Simulation summary

crystal  space group  theory  result
AgGeBO4  I-4, #82  DFT (r2SCAN)  elastic constant (C16) -0.7 GPa
BaCu2ZrS4  I222  DFT (r2SCAN)  elastic constant (C44) 4.0 GPa; elastic constant (C55) 7.6 GPa; elastic constant (C66) 22.8 GPa
CH3NH3AsO2·H2O  P21  r²SCAN+rVV10 and r²SCAN  elastic constant (C46) -2.4 GPa
WSeS  P-6m2  r²SCAN+rVV10 and r²SCAN  elastic constant (C11) 230 GPa; elastic constant (C12) 50.1 GPa; elastic constant (C13) 10.5 GPa; elastic constant (C33) 48.9 GPa; elastic constant (C44) 16.2 GPa
IO2F  P2_12_12_1, #19  r²SCAN+rVV10 and r²SCAN  elastic constant (C11) 38.7 GPa; elastic constant (C12) 26.3 GPa; elastic constant (C13) 10.6 GPa; elastic constant (C22) 59.9 GPa; elastic constant (C23) 15.7 GPa; elastic constant (C33) 59.0 GPa
YCuZnAs2  P3m1, #156  DFT (r2SCAN)  elastic constant (C11) 169 GPa; elastic constant (C12) 48.9 GPa; elastic constant (C13) 46.7 GPa; elastic constant (C33) 160 GPa; elastic constant (C44) 15.9 GPa; elastic constant (C14) 4.6 GPa
melilite-type Sr2MnSi2O7  -  r²SCAN+U and HSE06  elastic constant (C11) 145 GPa; elastic constant (C12) 82.7 GPa; elastic constant (C13) 57.9 GPa; elastic constant (C33) 138 GPa; elastic constant (C44) 35.5 GPa; elastic constant (C66) 47.9 GPa
ZnAl2S4  I-42m, #121  DFT (r2SCAN)  elastic constant (C11) 80.8 GPa; elastic constant (C12) 51.5 GPa; elastic constant (C13) 35.3 GPa; elastic constant (C33) 76.5 GPa; elastic constant (C44) 39.0 GPa; elastic constant (C66) 57.3 GPa
BaSiTeO6  P312, #149  DFT (r2SCAN)  elastic constant (C11) 262 GPa; elastic constant (C12) 104 GPa; elastic constant (C13) 55.7 GPa; elastic constant (C33) 152 GPa; elastic constant (C44) 40.7 GPa; elastic constant (C15) -20.3 GPa
BeCdSn2As4  I-42m, #121  r²SCAN+rVV10 and r²SCAN  elastic constant (C11) 99.5 GPa; elastic constant (C12) 48.3 GPa; elastic constant (C13) 49.2 GPa; elastic constant (C33) 90.5 GPa; elastic constant (C44) 45.8 GPa; elastic constant (C66) 46.3 GPa
Mg3Ga2Se6  R3, #146  r²SCAN+rVV10 and r²SCAN  elastic constant (C15) 0.4 GPa
ZnSe  P6_3mc, #186  DFT (r2SCAN)  elastic constant (C11) 108 GPa; elastic constant (C12) 49.6 GPa; elastic constant (C13) 37.6 GPa; elastic constant (C33) 122 GPa; elastic constant (C44) 25.8 GPa
Y4O(NO3)(OH)9  P2_1, #4  DFT (r2SCAN)  elastic constant (C11) 137 GPa; elastic constant (C12) 47.5 GPa; elastic constant (C13) 48.0 GPa; elastic constant (C22) 115 GPa; elastic constant (C23) 44.2 GPa; elastic constant (C33) 107 GPa
Mg2InNbN4  Pmn21  DFT (r2SCAN)  elastic constant (C44) 60.5 GPa; elastic constant (C55) 65.0 GPa; elastic constant (C66) 59.6 GPa
Na2C2O4N8·3H2O  C2, #5  DFT (r2SCAN)  elastic constant (C11) 48.9 GPa; elastic constant (C12) 22.2 GPa; elastic constant (C13) 18.5 GPa; elastic constant (C22) 65.0 GPa; elastic constant (C23) 12.6 GPa; elastic constant (C33) 24.8 GPa
Ba2ScAlSe5  Cmc2_1, #36  r²SCAN+rVV10 and r²SCAN  elastic constant (C44) 16.9 GPa; elastic constant (C55) 37.1 GPa; elastic constant (C66) 28.9 GPa
La3AsS6  Cmc2_1, #36  r²SCAN+rVV10 and r²SCAN  elastic constant (C11) 93.5 GPa; elastic constant (C12) 36.3 GPa; elastic constant (C13) 27.4 GPa; elastic constant (C22) 85.4 GPa; elastic constant (C23) 27.2 GPa; elastic constant (C33) 68.7 GPa
LiH2AsO4  Pna2_1, #33  DFT (r2SCAN)  elastic constant (C44) 19.8 GPa; elastic constant (C55) 16.8 GPa; elastic constant (C66) 19.5 GPa
MgAl2Te4  I-4, #82  r²SCAN+rVV10 and r²SCAN  elastic constant (C16) 0.9 GPa
SrCuIrO6  C2, #5  r²SCAN and HSE06  elastic constant (C46) -10.5 GPa
BaB2S4  Cc, #9  DFT (r2SCAN)  elastic constant (C46) -3.1 GPa
Lu15YO24  C2  DFT (r2SCAN)  elastic constant (C11) 266 GPa; elastic constant (C12) 120 GPa; elastic constant (C13) 100 GPa; elastic constant (C22) 247 GPa; elastic constant (C23) 121 GPa; elastic constant (C33) 267 GPa
BaCuF4  Cmc2_1, #36  r²SCAN and HSE06  elastic constant (C11) 103 GPa; elastic constant (C12) 31.6 GPa; elastic constant (C13) 53.6 GPa; elastic constant (C22) 98.7 GPa; elastic constant (C23) 37.2 GPa; elastic constant (C33) 112 GPa
YP3O9  Cc, #9  DFT (r2SCAN)  elastic constant (C11) 99.8 GPa; elastic constant (C12) 20.3 GPa; elastic constant (C13) 13.3 GPa; elastic constant (C22) 66.6 GPa; elastic constant (C23) 23.8 GPa; elastic constant (C33) 51.9 GPa